According to DFT (r2SCAN), TaIr$_3$ in P6$_3$/mmc has a nearest neighbours (Ir–Ir) of 2.73 Å and a nearest neighbours (Ta–Ir) of 2.76 Å.

At the DFT (r2SCAN) level, Ba$_2$SrSn$_2$ in P4/mbm shows a nearest neighbours (Sn–Sn) of 2.93 Å, a nearest neighbours (Sr–Sn) of 3.59 Å and a nearest neighbours (Ba–Sn) of 3.69 Å.

At the DFT (r2SCAN) level, LiCaSnN in I4mm shows a nearest neighbours (Li–N) of 1.92 Å, a nearest neighbours (Sn–N) of 2.09 Å and a nearest neighbours (Ca–N) of 2.52 Å.

According to r2SCAN+U, Mn$_3$GeO$_6$ in R3 has a nearest neighbours (Ge–O) of 1.88 Å and a nearest neighbours (Mn–O) of 1.90 Å.

At the DFT (r2SCAN) level, La$_2$ZrRh$_4$Sb$_3$ in P$\bar{4}$m2 shows a nearest neighbours (Rh–Sb) of 2.60 Å, a nearest neighbours (Zr–Rh) of 2.67 Å and a nearest neighbours (La–Sb) of 3.34 Å.

According to r2SCAN+U, MgFe$_2$F$_6$ in Pnnm has a nearest neighbours (Mg–F) of 1.97 Å and a nearest neighbours (Fe–F) of 2.02 Å.

According to DFT (r2SCAN), Y$_5$Pt$_6$ in Cmmm has a nearest neighbours (Pt–Pt) of 2.56 Å and a nearest neighbours (Y–Pt) of 2.89 Å.

At the DFT (r2SCAN) level, NbVAl2 in I4/mmm shows a nearest neighbours (Al–Al) of 2.74 Å and a nearest neighbours (Nb–V) of 2.74 Å.

According to r2SCAN+U, Bi$_2$NiGeO$_6$ in R3 has a nearest neighbours (Ge–O) of 1.87 Å, a nearest neighbours (Ni–O) of 2.02 Å and a nearest neighbours (Bi–O) of 2.29 Å.

At the DFT (r2SCAN) level, NaTa(AsO$_4$)$_2$ in C2/m shows a nearest neighbours (As–O) of 1.62 Å, a nearest neighbours (Ta–O) of 1.94 Å and a nearest neighbours (Na–O) of 2.38 Å.

At the DFT (r2SCAN) level, La2Ir4ZnGe3 in P-4m2 shows a nearest neighbours (Ir–Ge) of 2.47 Å, a nearest neighbours (Ir–Zn) of 2.53 Å and a nearest neighbours (La–Ir) of 3.22 Å.

According to DFT (r2SCAN), RaMg$_2$S$_3$ in Immm has a nearest neighbours (Mg–S) of 2.47 Å and a nearest neighbours (Ra–S) of 3.36 Å.

At the DFT (r2SCAN) level, La$_4$As$_3$O$_4$ in Amm2 shows a nearest neighbours (La–O) of 2.36 Å and a nearest neighbours (As–As) of 2.39 Å.

At the r2SCAN+U level, CuCoTeO6 in Pc shows a nearest neighbours (Co–O) of 1.90 Å, a nearest neighbours (Te–O) of 1.92 Å and a nearest neighbours (Cu–O) of 1.94 Å.

At the r2SCAN+rVV10 level, C$_{16}$H$_{12}$Cd$_3$N$_2$O$_{16}$ in P$\bar{1}$ shows a nearest neighbours (H–O) of 0.99 Å, a nearest neighbours (H–C) of 1.08 Å, a nearest neighbours (C–O) of 1.25 Å, a nearest neighbours (N–C) of 1.33 Å, a nearest neighbours (C–C) of 1.39 Å and a nearest neighbours (Cd–O) of 2.23 Å.

At the r2SCAN+U level, Pb$_7$Fe$_7$F$_{34}$ in P$\bar{1}$ shows a nearest neighbours (Fe–F) of 1.89 Å and a nearest neighbours (Pb–F) of 2.42 Å.

According to DFT (r2SCAN), W2Mo6Cr in P-3m1 has a nearest neighbours (Mo–Mo) of 2.65 Å, a nearest neighbours (Mo–Cr) of 2.69 Å and a nearest neighbours (W–Mo) of 2.71 Å.

At the DFT (r2SCAN) level, Zr$_5$TiAl$_3$ in P6$_3$/mcm shows a nearest neighbours (Zr–Al) of 2.80 Å, a nearest neighbours (Ti–Ti) of 2.94 Å and a nearest neighbours (Zr–Zr) of 2.94 Å.

At the DFT (r2SCAN) level, NaAlSiS$_4$ in Cmcm shows a nearest neighbours (Si–S) of 2.13 Å, a nearest neighbours (Al–S) of 2.26 Å and a nearest neighbours (Na–S) of 2.86 Å.

According to DFT (r2SCAN), YZnF$_6$ in Fm$\bar{3}$m has a nearest neighbours (Zn–F) of 1.92 Å and a nearest neighbours (Y–F) of 2.16 Å.

At the DFT (r2SCAN) level, Ti2Ir in I4/mmm shows a nearest neighbours (Ti–Ir) of 2.68 Å.

According to r2SCAN+rVV10, AgGaCl$_5$ in C2/c has a nearest neighbours (Ga–Cl) of 2.16 Å and a nearest neighbours (Ag–Cl) of 2.42 Å.

At the DFT (r2SCAN) level, Hf$_2$ZrCu$_4$Si$_4$ in Immm shows a nearest neighbours (Cu–Si) of 2.33 Å, a nearest neighbours (Zr–Si) of 2.77 Å and a nearest neighbours (Hf–Si) of 2.81 Å.

According to r2SCAN+rVV10, RbKPdSe2 in Imm2 has a nearest neighbours (Pd–Se) of 2.50 Å, a nearest neighbours (K–Se) of 3.39 Å and a nearest neighbours (Rb–Se) of 3.41 Å.

At the r2SCAN+rVV10 level, Ca$_3$CeTh$_2$As$_6$ in C2/m shows a nearest neighbours (Ce–As) of 2.93 Å, a nearest neighbours (Th–As) of 2.97 Å and a nearest neighbours (Ca–As) of 3.03 Å.

At the DFT (r2SCAN) level, Ni$_8$Pt$_2$Sb in C2/m shows a nearest neighbours (Ni–Ni) of 2.47 Å, a nearest neighbours (Ni–Pt) of 2.50 Å and a nearest neighbours (Ni–Sb) of 2.58 Å.

According to DFT (r2SCAN), MnRhTiS4 in Cm has a nearest neighbours (Ti–S) of 2.31 Å, a nearest neighbours (Rh–S) of 2.38 Å and a nearest neighbours (Mn–S) of 2.48 Å.

At the r2SCAN+rVV10 level, TlIn$_2$AcBr$_6$ in R3 shows a nearest neighbours (Ac–Br) of 3.04 Å, a nearest neighbours (In–Br) of 3.10 Å and a nearest neighbours (Tl–Br) of 3.24 Å.

At the DFT (r2SCAN) level, Tm3Co2Ge4 in C2/m shows a nearest neighbours (Co–Ge) of 2.33 Å, a nearest neighbours (Tm–Co) of 2.83 Å and a nearest neighbours (Tm–Ge) of 2.92 Å.

According to DFT (r2SCAN), Y$_4$PSeS$_2$ in P2/m has a nearest neighbours (Y–S) of 2.74 Å, a nearest neighbours (Y–P) of 2.76 Å and a nearest neighbours (Y–Se) of 2.88 Å.

At the DFT (r2SCAN) level, Y$_4$CNSe$_2$ in P2/m shows a nearest neighbours (Y–C) of 2.51 Å, a nearest neighbours (Y–N) of 2.52 Å and a nearest neighbours (Y–Se) of 2.89 Å.

According to r2SCAN+rVV10, Ba$_2$CuAg$_3$Sb$_4$ in P$\bar{4}$m2 has a nearest neighbours (Ag–Sb) of 2.73 Å, a nearest neighbours (Cu–Sb) of 2.77 Å and a nearest neighbours (Ba–Cu) of 3.62 Å.